Calculated properties

the aqueous-phase oxidation of SiH(OH)-Si at its Si-Si bond (edge site, H-passivated Si10 cluster, (100) model) by H₂O₂ with HF (extra explicit H2O: 3, etchant: 1 M and preassociated, oxidation: multistep) was studied in ωB97M-V/C-PCM//B3LYP-D4 (remark: this method missed its lab check), where its Gibbs energy barrier at 25 °C (largest rise from the reactants or any minimum reached first) equals 75.2 kJ/mol and its log10 of the Eyring rate per bond in s⁻¹ (25 °C, 1 mol/L of preassociated etchant) equals -0.4.

OH⁻-mediated Si–O bond scission in the SiO₂ model cluster SiF₃-OSi(OH)₃ in water (1 further explicit water, etchant at 1 mol/L, a second alternative to the lowest path found, associative path) was studied in r2SCAN-D4/SMD//B3LYP-D4 (remark: this method missed its lab check; with so few waters the barrier may be far off), where its Gibbs energy barrier at 25 °C (largest rise from the reactants or any minimum reached first) equals 88.1 kJ/mol.

the aqueous cleavage of the Si-O bond of SiF3-OSiH3 (a cluster model of SiO2) by F⁻ (2 further explicit waters, etchant at 1 mol/L, associative path) was studied in ωB97M-V/SMD//B3LYP-D4 (remark: this method missed its lab check), where its Gibbs energy barrier at 25 °C (largest rise from the reactants or any minimum reached first) equals 48.9 kJ/mol and its log10 of the Eyring rate per bond in s⁻¹ (25 °C, 1 mol/L of etchant) equals 4.2.

the aqueous oxidation of the Si-Si bond of SiH2(SiH3)-SiH3 (a cluster model of silicon) by HO2⁻ (4 further explicit waters, etchant at 1 mol/L, multistep oxidation) was studied in ωB97M-V/C-PCM//B3LYP-D4 (remark: this method missed its lab check), where its Gibbs energy barrier at 25 °C (largest rise from the reactants or any minimum reached first) equals 48.3 kJ/mol and its log10 of the Eyring rate per bond in s⁻¹ (25 °C, 1 mol/L of etchant) equals 4.3.

Within r2SCAN-D4/SMD//B3LYP-D4, Si-Si bond cleavage in SiF₃-SiH₂SiH₃ (a cluster model of silicon) by F⁻ in aqueous solution (3 additional explicit H₂O, etchant at 1 mol L⁻¹, alternative pathway (associative) rather than the lowest found) (remark: this method missed its lab check; rough, as a constrained structure stands in for a saddle) is found to have a Gibbs energy barrier at 25 °C (largest rise from the reactants or any minimum reached first) of 66.1 kJ/mol.

Within LC-ωPBE-D3(BJ)/SMD//B3LYP-D4, the aqueous-phase reaction of H₂O₂ with the zirconium silicate model cluster Zr(OH)₃–OSi(OH)₃ that breaks the Zr–O bond but preserves the O–O bond (extra explicit waters: 3, etchant: 1 M, path: new group binds to the metal first) (remark: this method missed its lab check; the metal has fewer neighbors than in many solids, so may react far more easily than its film; the metal may hold too few waters; ωB97M-V's barriers on metals are below measured ones; forms with a further bridge, which can be much lower, were left out) is found to have a Gibbs energy barrier at 25 °C (largest rise from the reactants or any minimum reached first) of 54.9 kJ/mol and a log10 of the Eyring rate per bond in s⁻¹ (25 °C, 1 mol/L of etchant) of 3.2.

Within LC-ωPBE-D3(BJ)/SMD//B3LYP-D4, the cleavage by HF with HCl of the Si–O bond of Si(NH₂)₃–OSiH₃, a silicon oxynitride cluster, in aqueous medium (associative mechanism, not the lowest pathway located, 3 additional explicit waters, preformed etchant complex at 1 mol/L) (remark: this method missed its lab check) is found to have a Gibbs energy barrier at 25 °C (largest rise from the reactants or any minimum reached first) of 103.3 kJ/mol.

the aqueous cleavage of the In-O bond of In(OH)2(H2O)-OIn(OH)2(H2O) (a cluster model of In2O3) by acid hydrolysis with H3O⁺ (3 further explicit waters, etchant at 1 mol/L, hydrolysis) was studied in ωB97M-V/C-PCM//B3LYP-D4 (remark: this method missed its lab check; the metal has fewer neighbors than in many solids, so may react far more easily than its film; the metal may hold too few waters; ωB97M-V's barriers on metals are below measured ones; forms with a further bridge, which can be much lower, were left out), where its Gibbs energy barrier at 25 °C (largest rise from the reactants or any minimum reached first) equals 40.7 kJ/mol and its log10 of the Eyring rate per bond in s⁻¹ (25 °C, 1 mol/L of etchant) equals 5.7.

aqueous-phase H₃PO₄ attack cleaving the Ge–N linkage of the GeF₃-NH₂ cluster representing an oxidized germanium nitride surface (3 additional explicit H₂O, etchant at 1 mol L⁻¹, alternative pathway (associative) rather than the lowest found) was studied in LC-ωPBE-D3(BJ)/SMD//B3LYP-D4 (remark: this method missed its lab check; rough, as a constrained structure stands in for a saddle), where its Gibbs energy barrier at 25 °C (largest rise from the reactants or any minimum reached first) equals 93.5 kJ/mol.

the aqueous hydrolysis of the Si-N bond of Si(OSiH₃)(NH₂)₂-NHSiH₃ (SiON cluster model) assisted by H₃PO₄ (explicit solvation by 3 further H2O, 1 mol dm⁻³ etchant, by an associative mechanism) was studied in ωB97M-V/SMD//B3LYP-D4 (remark: this method missed its lab check; probably overstates the barrier, as another protonated group would leave first; another of the molecules may react from a side branch more easily; ωB97M-V's Si-N barriers are far below those from measured etch rates), where its Gibbs energy barrier at 25 °C (largest rise from the reactants or any minimum reached first) equals 62.3 kJ/mol and its log10 of the Eyring rate per bond in s⁻¹ (25 °C, 1 mol/L of etchant) equals 1.9.

Within DLPNO-CCSD(T)/CBS//B3LYP-D4 plus ωB97M-V/SMD solvation, HF₂⁻ attack on SiH(OH)₂-H in water leading to Si–H cleavage (explicit solvation by 3 further H2O, 1 mol dm⁻³ etchant, by an associative mechanism) (remark: this method missed its lab check) is found to have a Gibbs energy barrier at 25 °C (largest rise from the reactants or any minimum reached first) of 58.2 kJ/mol and a log10 of the Eyring rate per bond in s⁻¹ (25 °C, 1 mol/L of etchant) of 2.6.

Within ωB97M-V/SMD//B3LYP-D4, Si-Cl bond cleavage in Si(SiH₃)₃-Cl (cluster model of halogen-etched Si) by aqueous HF₂⁻ (explicit solvation by 4 further H2O, 1 mol dm⁻³ etchant, by an associative mechanism) (remark: this method missed its lab check; rough, as its top isn't a saddle) is found to have a Gibbs energy barrier at 25 °C (largest rise from the reactants or any minimum reached first) of 20.5 kJ/mol, a log10 of the Eyring rate per bond in s⁻¹ (25 °C, 1 mol/L of etchant) of 9.2 and a log10 of the second-order Eyring rate constant per bond in L mol⁻¹ s⁻¹ (25 °C, dilute limit) of 9.2.